Calculations on one Cl2 molecule in a-SiO2 with a low mass density (bottleneck geometry for a single cell: centre to nearest atom of the empty glass 2.3 Å, ring composition 9 Si and 9 O, shortest guest–glass separation Cl···O 2.68 Å) with r²SCAN+rVV10 (remark: not checked against measurements; the glass is a bond-switching model) yield an Ea for permeation (highest transition state on the easiest route through the glass vs. the free gas) of 0.81 eV, a migration barrier from the lowest-energy site to the highest saddle point on the most favorable path through the glass of 1.28 eV and a ΔZPE (permeation barrier) of 0.03 eV.